With HSE06, we obtain for Mg substituting for Cu in L12 AuCu3 in Pm-3m (1 in 24) a substitutional energy of -0.61 eV.

Calculations on FePd3Pt in #8 with PBEsol yield a density of states within about 0.4 eV of the Fermi energy of 1.117 states/eV per atom, a spin polarization near EF of -24.11 %, a Hill-averaged shear modulus GH of 74.35 GPa, a Hill-averaged Young's modulus of 199.7 GPa, a maximum phonon frequency at Γ (simulation cell) of 213.1 cm-1 and a maximum local spin moment of 3.253 Bohr magnetons.

With HSE06+D3(BJ), we obtain for a sheet of HfZr2S3Se3 in #8 (1L) (remark: doubtful) an ionisation energy of 6.37 eV.

With LDA, we obtain for a neutral vacant tellurium site (site 1 of 2) in In2Ga2Se3Te in #156 (supercell size: 48 atoms, reference: pure elements) (remark: doubtful: it includes the strain energy of another functional's geometry) an E_form of 2.47 eV.